compound	space group	system	functional	remark	result
single O atom inserted into amorphous Ti42Si8N50	-	avg. over cells, w/o tunneling	PBEsol + harmonic transition-state theory on rescaled r²SCAN geometries and vibrations	not checked against measurements; the glass itself settled at a site, which makes this unsure; a saddle's energy may be too low, if the glass itself settled; a most stable site has a host atom moved to another place, and a lower one may have been missed; for H in metallic glasses such barriers are mostly above the measured ones; a learned potential made the glass; may be off by several orders of magnitude	log10 of the diffusivity in m²/s (25 °C) -53.6; log10 of the diffusivity in m²/s (100 °C) -44.1; log10 of the diffusivity in m²/s (400 °C) -27.4
Au	Fm-3m	N migration by the interstitial mechanism	r²SCAN+rVV10 + harmonic transition-state theory on rescaled r²SCAN geometries and vibrations	the same calculation in r2SCAN missed its lab check on diffusivities	log10 of the diffusivity in m²/s (100 °C) -15.3; log10 of the diffusivity in m²/s (400 °C) -11.3; log10 of the diffusivity in m²/s (800 °C) -9.4; activation energy of diffusion (Arrhenius slope at 400 °C) 0.68 eV; log10 of the diffusion prefactor D0 in m²/s (400 °C) -6.2
Al3 Ni2	P-3m1	I_i migration, I on the Al site with that atom kicked out in the ground state, along the fastest diffusion direction, [001]	r²SCAN + harmonic transition-state theory	not checked against measurements; the lowest interstitial has a host atom off its site, which may take a high barrier to reach; in the undisturbed crystal it would dissolve less, bind to vacancies much more strongly and perhaps move faster; one saddle of the network is mostly a move of host atoms, with an assumed prefactor; most of the impurity would be trapped at vacancies, so a measured diffusivity would be lower; reaching this path from the most stable site may cost more	log10 of the diffusivity in m²/s (100 °C) -27.4; log10 of the diffusivity in m²/s (400 °C) -18.4; log10 of the diffusivity in m²/s (800 °C) -14.3; activation energy of diffusion (Arrhenius slope at 400 °C) 1.48 eV; log10 of the diffusion prefactor D0 in m²/s (400 °C) -7.3
single N atom inserted into amorphous Ta50C25N25	-	avg. over cells, w/o tunneling	RPBE + harmonic transition-state theory on rescaled r²SCAN geometries and vibrations	not checked against measurements; a most stable site has a host atom moved to another place, and a lower one may have been missed; a cell of the glass isn't fully settled; the settled glass's own saddles weren't calculated, which makes the barrier unsure; leaves out a cell with no converged saddle; exchange with the host's own atoms wasn't searched, and may be easier; for H in metallic glasses such barriers are mostly above the measured ones; a learned potential made the glass; may be off by several orders of magnitude	log10 of the diffusivity in m²/s (25 °C) -58.1; log10 of the diffusivity in m²/s (100 °C) -47.8; log10 of the diffusivity in m²/s (400 °C) -29.4
Ni3 Si1	Pm-3m	Br_i migration, resting state: Br_Si + kicked-out Si	PBEsol + harmonic transition-state theory on rescaled r²SCAN geometries and vibrations	not checked against measurements; the small cell strains the interstitial, raising its energy; the small cell strains the saddle, raising its energy; one saddle of the network is mostly a move of host atoms, with an assumed prefactor; most of the impurity would be trapped at vacancies, so a measured diffusivity would be lower; reaching this path from the most stable site may cost more	log10 of the diffusivity in m²/s (100 °C) -15.8; log10 of the diffusivity in m²/s (400 °C) -12.3; log10 of the diffusivity in m²/s (800 °C) -10.7; activation energy of diffusion (Arrhenius slope at 400 °C) 0.58 eV; log10 of the diffusion prefactor D0 in m²/s (400 °C) -7.9
Si2 Ta1	P6222	C_i migration, along [001], the fastest diffusion direction	PBEsol + harmonic transition-state theory on rescaled r²SCAN geometries and vibrations	not checked against measurements; most of the impurity would be trapped at vacancies, so a measured diffusivity would be lower	log10 of the diffusivity in m²/s (100 °C) -13.6; log10 of the diffusivity in m²/s (400 °C) -10.4; log10 of the diffusivity in m²/s (800 °C) -8.8; activation energy of diffusion (Arrhenius slope at 400 °C) 0.55 eV; log10 of the diffusion prefactor D0 in m²/s (400 °C) -6.2
single Ar atom inserted into amorphous Ti35Si22N43	-	avg. over cells, w/o tunneling	PBEsol + harmonic transition-state theory on rescaled r²SCAN geometries and vibrations	not checked against measurements; a most stable site has a host atom moved to another place, and a lower one may have been missed; mostly host atoms move at a saddle, so the prefactor is poor; leaves out a cell with no converged saddle; for H in metallic glasses such barriers are mostly above the measured ones; a learned potential made the glass; may be off by several orders of magnitude	log10 of the diffusivity in m²/s (25 °C) -75.8; log10 of the diffusivity in m²/s (100 °C) -62.0; log10 of the diffusivity in m²/s (400 °C) -37.6
Pt	Fm-3m	I_i migration, along the migration path, I displaces a host Pt atom and occupies its site	RPBE + harmonic transition-state theory on rescaled r²SCAN geometries and vibrations	not checked against measurements; run without spin, though r2SCAN would give the crystal moments; the small cell strains the interstitial, raising its energy; the small cell strains the saddle, raising its energy; one saddle of the network is mostly a move of host atoms, with an assumed prefactor; most of the impurity would be trapped at vacancies, so a measured diffusivity would be lower	log10 of the diffusivity in m²/s (100 °C) -13.1; log10 of the diffusivity in m²/s (400 °C) -10.0; log10 of the diffusivity in m²/s (800 °C) -8.6; activation energy of diffusion (Arrhenius slope at 400 °C) 0.50 eV; log10 of the diffusion prefactor D0 in m²/s (400 °C) -6.2
single B atom inserted into amorphous WSi2	-	avg. over cells, w/o tunneling	RPBE + harmonic transition-state theory on rescaled r²SCAN geometries and vibrations	not checked against measurements; a site's energy may be too low, if the glass itself settled; the glass itself settled at a site, which makes this unsure; a most stable site has a host atom moved to another place, and a lower one may have been missed; for H in metallic glasses such barriers are mostly above the measured ones; a learned potential made the glass; may be off by several orders of magnitude	log10 of the diffusivity in m²/s (25 °C) -37.2; log10 of the diffusivity in m²/s (100 °C) -31.1; log10 of the diffusivity in m²/s (400 °C) -20.2
Al1 C1 V2	P63/mmc	B_i migration, along [001], the slowest diffusion direction	r²SCAN+rVV10 + harmonic transition-state theory on rescaled r²SCAN geometries and vibrations	not checked against measurements; most of the impurity would be trapped at vacancies, so a measured diffusivity would be lower	log10 of the diffusivity in m²/s (100 °C) -44.2; log10 of the diffusivity in m²/s (400 °C) -27.0; log10 of the diffusivity in m²/s (800 °C) -19.1; activation energy of diffusion (Arrhenius slope at 400 °C) 2.84 eV; log10 of the diffusion prefactor D0 in m²/s (400 °C) -5.8
Si2 Ti1	Cmcm	Ar_i migration, kick-out path with Ar replacing lattice Si, fastest axis [001]	RPBE + harmonic transition-state theory on rescaled r²SCAN geometries and vibrations	not checked against measurements; the lowest interstitial has a host atom off its site, which may take a high barrier to reach; the small cell strains the interstitial, raising its energy; the small cell strains the saddle, raising its energy; the barrier within one plane is at rougher settings; one saddle of the network is mostly a move of host atoms, with an assumed prefactor; one hop wasn't confirmed by a DFT saddle, so a barrier may be higher; a lower path may have been missed; most of the impurity would be trapped at vacancies, so a measured diffusivity would be lower; reaching this path from the most stable site may cost more	log10 of the diffusivity in m²/s (100 °C) -17.9; log10 of the diffusivity in m²/s (400 °C) -13.1; log10 of the diffusivity in m²/s (800 °C) -10.9; activation energy of diffusion (Arrhenius slope at 400 °C) 0.80 eV; log10 of the diffusion prefactor D0 in m²/s (400 °C) -7.1
single C atom inserted into amorphous W4N	-	avg. over cells, w/o tunneling	r²SCAN + harmonic transition-state theory	not checked against measurements; the glass itself settled at a site, which makes this unsure; a cell of the glass isn't fully settled; the settled glass's own saddles weren't calculated, which makes the barrier unsure; a most stable site has a host atom moved to another place, and a lower one may have been missed; for H in metallic glasses such barriers are mostly above the measured ones; a learned potential made the glass; may be off by several orders of magnitude	log10 of the diffusivity in m²/s (25 °C) -47.3; log10 of the diffusivity in m²/s (100 °C) -39.1; log10 of the diffusivity in m²/s (400 °C) -24.6